According to DFT (r2SCAN), Zr3Hg2C2 in R-3m has a magnetization M of 0.0 Bohr magnetons per atom.

At the DFT (r2SCAN) level, MgAlBO4 in P21/m shows a magnetization M of 0.0 Bohr magnetons per atom.

According to DFT (r2SCAN), CoMn in P4mm has a magnetization M of 0.3 Bohr magnetons per atom.

At the DFT (r2SCAN) level, Ti4Os5Ge in P4/m shows a magnetization M of 0.0 Bohr magnetons per atom.

According to DFT (r2SCAN), HgAuK2C8 in P-6m2 has a magnetization M of 0.0 Bohr magnetons per atom.

According to r2SCAN+rVV10, Cu15Sn16I in R-3m has a magnetization M of 0.0 Bohr magnetons per atom.

At the r2SCAN+rVV10 level, CsY30N30 in C2/m shows a magnetization M of 0.0 Bohr magnetons per atom.

According to DFT (r2SCAN), Zr2GaSi3 in Amm2 has a magnetization M of 0.0 Bohr magnetons per atom.

According to DFT (r2SCAN), Ta4Cu3O12 in Im-3 (remark: the magnetic order is undecided) has a magnetization M of 0.1 Bohr magnetons per atom.

According to r2SCAN+rVV10, ZrSc4N5 in Immm has a magnetization M of 0.0 Bohr magnetons per atom.

According to r2SCAN+rVV10, Sn(CN2)2 in Pbcn has a magnetization M of 0.0 Bohr magnetons per atom.

At the DFT (r2SCAN) level, Ca2SrN2 in C2/m shows a magnetization M of 0.0 Bohr magnetons per atom.

According to DFT (r2SCAN), Al4In in R-3m has a magnetization M of 0.0 Bohr magnetons per atom.

At the DFT (r2SCAN) level, Ti39PdN40 in I4 shows a magnetization M of 0.0 Bohr magnetons per atom.

At the hybrid DFT (HSE06) level, AcCu8In7O16 in P2/m shows a magnetization M of 0.0 Bohr magnetons per atom.

At the DFT (r2SCAN) level, Be2PN3 in Cc shows a magnetization M of 0.0 Bohr magnetons per atom.